monoclinic CaGa4O7 (No. 15), substitutional phosphorus on the oxygen site (site 1 of 4), 1/14 substitution by DD-r2SCANH -> theoretical energy of the lowest unoccupied state relative to the highest occupied state 0.000 eV
chalcopyrite magnesium germanium arsenide, substitutional tantalum on the germanium site, 1/8 substitution by HSE06 hybrid DFT -> theoretical energy of the lowest unoccupied state relative to the highest occupied state 0.774 eV, total spin moment per cell 1 μ_B, maximum site-projected spin moment 0.585 μ_B
monoclinic In2Ga2AsSb3 (No. 6) by r2SCAN+D3(BJ) -> theoretical energy of the lowest unoccupied state relative to the highest occupied state 0.000 eV
2H-molybdenum ditelluride (No. 194), substitutional lanthanum on the molybdenum site, 1/8 substitution by TASK -> theoretical energy of the lowest unoccupied state relative to the highest occupied state 0.015 eV
monoclinic NbSeBr3 (No. 13), neutral missing bromine atom (site 3 of 3), 40 atoms/cell by HSE06+D3(BJ) -> theoretical energy of the lowest unoccupied state relative to the highest occupied state 1.313 eV, total spin moment per cell 1 μ_B, maximum site-projected spin moment 0.870 μ_B
orthorhombic scandium oxyfluoride (ScOF) (No. 62), substitutional phosphorus on the oxygen site, 1/16 substitution by r2SCAN0 -> theoretical energy of the lowest unoccupied state relative to the highest occupied state 2.887 eV, total spin moment per cell 1 μ_B, maximum site-projected spin moment 0.504 μ_B
monoclinic Cd7S3SeTe3 (No. 8), substitutional bismuth on the tellurium site (site 1 of 3), 1/9 substitution by DFT (PBEsol) -> theoretical energy of the lowest unoccupied state relative to the highest occupied state 0.000 eV
monoclinic Cu2HgGeS3Se (No. 8), substitutional tellurium on the selenium site, 1/4 substitution by DFT-LDA -> theoretical energy of the lowest unoccupied state relative to the highest occupied state 0.030 eV
trigonal ordered GaP0.75Sb0.25 (No. 156) by SG4 -> theoretical energy of the lowest unoccupied state relative to the highest occupied state 0.000 eV
chalcopyrite AgInS2 (I-42d), Ir substituting for Ag, 1 in 8 by DD-RSH-CAM (remark: doubtful) -> theoretical energy of the lowest unoccupied state relative to the highest occupied state 0.000 eV, total spin moment per cell 2 μ_B, maximum site-projected spin moment 1.207 μ_B
Sn2GeS3Se3 (P3m1), neutral Sn interstitial, 36-atom cell by MS-PBEl -> theoretical energy of the lowest unoccupied state relative to the highest occupied state 0.000 eV
galena (lead sulfide) (No. 225), substitutional iridium on the lead site, Ir doping level: 6.25% by DFT-LDA -> theoretical energy of the lowest unoccupied state relative to the highest occupied state 0.000 eV
orthorhombic Si3Ge2Sn (No. 25), neutral tin-on-germanium antisite (next to 4 Si), 24 atoms/cell by r2SCAN+rVV10 -> theoretical energy of the lowest unoccupied state relative to the highest occupied state 0.124 eV
In3Ga4AlSb8 (Cm) by r2SCAN+rVV10 -> theoretical energy of the lowest unoccupied state relative to the highest occupied state 0.000 eV
triclinic Ga6PAs2Sb3 (No. 1), neutral missing gallium atom (site 2 of 6), 24 atoms/cell by HSE06 hybrid DFT -> theoretical energy of the lowest unoccupied state relative to the highest occupied state 0.000 eV
trigonal ordered Si0.5Ge0.25Sn0.25 (No. 156), substitutional antimony on the tin site (next to 3 Ge and 1 Si), 1/12 substitution by DFT (PBEsol) -> theoretical energy of the lowest unoccupied state relative to the highest occupied state 0.000 eV